First-principles data

PW91 gives a sheet of InSe (+0.75% biaxial strain in its plane) a calculated minimum direct band gap of 1.611 eV.